Computed values

| crystal | space group | case | method | remark | result |
|---|---|---|---|---|---|
| ZrAg5Ga | P4/mmm | - | SevenNet-0 (machine-learned potential) | - | bulk modulus K 85 GPa |
| ordered As2Se1.5Te1.5 | Cm | - | M08-SO | - | computed Eg^dir 2.372 eV |
| RbInC2O6 | R-3 | - | r2SCAN+D3(BJ) | - | ΔHf -1.77 eV per atom |
| Ni2GeSi | Pmn21 | - | PBEsol | - | elastic-constant Debye temperature TD 456.8 K |
| LaPdZn2Si | Imm2 | - | PET-OMat-S (machine-learned potential) | without LO-TO splitting | highest optical phonon frequency at Γ 291 cm⁻¹ |
| Hg3Se2Te | Cm | - | r2SCAN | - | computed energy band gap 0.00 eV |
| BeMg3S2Te2 | R3m | - | optB86b-vdW | - | harmonic average of the effective mass of holes over crystal directions 0.457 mₑ |
| Zr2MoAu | P4/mmm | applied [100]–[001] shear of +1.5% | HSE06 | - | computed energy band gap 0.00 eV |
| RuIrGa2 | Fm-3m | - | PET-OMAD-S (machine-learned potential) | - | ΔHf -0.42 eV per atom |
| ordered Mg0.25Zn0.75ZrRh | I4mm | -1.6% uniaxial strain parallel to [001] | HSE06 | - | atomic volume 16.6 Å3/atom |
| BeZnSe2 | P3m1 | -3% uniaxial strain along [0001] | WC | - | energy relative to the unstrained structure 8.206 meV atom⁻¹; σ (uniaxial, tension positive) -4.272 GPa |
| CSi3 | P-6m2 | - | r2SCAN | without LO-TO splitting | highest optical phonon frequency at Γ 762 cm⁻¹ |